Formula & Symmetry & Case & Functional & Remark & Result \\
\hline
TiNi$_{4}$In$_{3}$ & I4/mmm & - & BEEF-vdW & - & density of states within about 0.2 eV of the Fermi level 0.465 states/eV per atom \\
Cr$_{7}$Ni & Im$\bar{3}$m & - & PET-OMat-S (machine-learned potential) & - & lowest optical phonon at the zone centre (negative if imaginary) 67.08 cm⁻¹ \\
BeCN$_{2}$ & I$\bar{4}$2d & ε$_{biax}$ = +1.5% in the (001) plane & mBEEF & - & hole mass (harmonic mean over directions) 1.921 m_e; energy relative to the unstrained cell 0.940 meV/atom; mean in-plane stress, positive in tension 1.758 GPa \\
Sc2CoRh3Sn2 & Fmmm & +3% uniaxial strain along [100], other dimensions held & PET-OMat-S (machine-learned potential) & - & energy relative to the unstrained cell 8.870 meV/atom; uniaxial stress, positive in tension 5.582 GPa \\
Ag2Sb2MnSe6 & C2/m & - & PBEsol & - & bulk modulus 54 GPa \\
cubic ScPb$_{2}$TaO$_{6}$ & - & - & r2SCAN+rVV10 & doubtful: it includes the strain energy of another functional's geometry & energy of formation -2.7 eV/atom \\
Sn$_{4}$P$_{5}$N$_{3}$ & R3 & - & OFR2 & - & density of states within about 0.4 eV of the Fermi level 0.226 states/eV per atom \\
NiPdAuZn$_{3}$ & I4/mmm & ε$_{biax}$ = +1.5% in the (110) plane & r²SCAN & - & lattice constant a 3.963 Å; lattice constant c 21.24 Å; density 11.12 g/cm³; mean distance to the nearest neighbour 2.608 Å; shortest distance from Zn to its first shell of neighbours 2.502 Å; longest distance from Zn to its first shell of neighbours 3.055 Å \\
ordered Ga$_{0.2}$Al$_{0.8}$Sb$_{0.2}$As$_{0.8}$ & Imm2 & - & PET-OMAD-S (machine-learned potential) & - & volume 24 Å³/atom \\
Sr$_{2}$Ti$_{2}$Sb$_{2}$OF$_{2}$ & I4/mmm & ε$_{biax}$ = +0.75% in the (001) plane & r²SCAN & without LO-TO splitting & top optical phonon 441 cm-1 \\
MoReS$_{4}$ & - & isolated sheet, +1.5% in-plane biaxial strain & optB88-vdW & - & work function 4.7 eV \\
Sr$_{2}$HfPbO$_{6}$ & R3 & - & SevenNet-0 (machine-learned potential) & without LO-TO splitting & top optical phonon 688 cm-1 \\